Calculations on the Ru impurity on the (111) surface of Cu (space group Fm-3m) (Ru substituting for a surface-layer Cu atom at the foot of the close-packed B-type step (triangular microfacet) on unreconstructed vicinal (332), terrace width 11.7 Å, one Ru per 7.6 Å of step) with RPBE on rescaled PBEsol geometries (remark: relaxed with another moment than this method's) yield a local magnetic moment on Ru of 0.0 μB.